Calculated properties

Formula	Space group	System	Method	Result
trigonal InAl2AsP2	#156	-	HSE	minimum optical phonon frequency ω_min at the Γ point (imaginary modes negative) 60.12 1/cm
L21 Co2FeAl	-	ε_[001] = -2.4%, uniaxial	r²SCAN	minimum optical phonon frequency ω_min at the Γ point (imaginary modes negative) 255.3 1/cm
tetragonal Ti4Fe	#87	+1.6% equibiaxial strain in (001), other strain components zero	r²SCAN	minimum optical phonon frequency ω_min at the Γ point (imaginary modes negative) 77.57 1/cm
monoclinic YAgSe2	#12	-	GGA-PBEsol	minimum optical phonon frequency ω_min at the Γ point (imaginary modes negative) 53.86 1/cm; average high-frequency dielectric constant 8.684; zero-frequency electronic refractive index (directional average) 2.947
tetragonal Ti4Cr4C3N	#107	-	MACE-MPA-0 (machine-learned potential)	minimum optical phonon frequency ω_min at the Γ point (imaginary modes negative) 166.2 1/cm
Ga3Al2AsSb4	Imm2	-0.75% uniaxial strain along [010]	GGA-PBEsol	minimum optical phonon frequency ω_min at the Γ point (imaginary modes negative) 44.03 1/cm
tetragonal Ca4Cd	#87	-	PET-OMAD-S (machine-learned potential)	minimum optical phonon frequency ω_min at the Γ point (imaginary modes negative) 75.55 1/cm
trigonal Y3PdIn2	#164	-	PET-OMAD-S (machine-learned potential)	minimum optical phonon frequency ω_min at the Γ point (imaginary modes negative) -26.44 1/cm
tetragonal SrMg2Y	#123	-	MACE-MPA-0 (machine-learned potential)	minimum optical phonon frequency ω_min at the Γ point (imaginary modes negative) 76.26 1/cm
monoclinic GeTiO4	#9	at the lattice parameters of GeSiO4	r²SCAN+D3(BJ)	minimum optical phonon frequency ω_min at the Γ point (imaginary modes negative) 10.73 1/cm; average high-frequency dielectric constant 3.164; zero-frequency electronic refractive index (directional average) 1.779
hcp nickel	-	[1-100], [11-20] shear strain component = +1.5%	r²SCAN	minimum optical phonon frequency ω_min at the Γ point (imaginary modes negative) 108.0 1/cm
tetragonal Ta3Ru	#123	-	GGA-PBEsol	minimum optical phonon frequency ω_min at the Γ point (imaginary modes negative) 116.8 1/cm
ScBiS2	C2/c	-	GGA-PBEsol	minimum optical phonon frequency ω_min at the Γ point (imaginary modes negative) 33.09 1/cm
A15 niobium-germanium	-	uniaxial strain ∥ [001]: +3%, transverse dimensions constant	GGA-PBEsol	minimum optical phonon frequency ω_min at the Γ point (imaginary modes negative) -38.64 1/cm
monoclinic Ge7C	#8	at the lattice parameters of Si7C	SevenNet-0 (machine-learned potential)	minimum optical phonon frequency ω_min at the Γ point (imaginary modes negative) 21.11 1/cm
tetragonal LiVPd2	#123	-	GGA-PBEsol	minimum optical phonon frequency ω_min at the Γ point (imaginary modes negative) 105.5 1/cm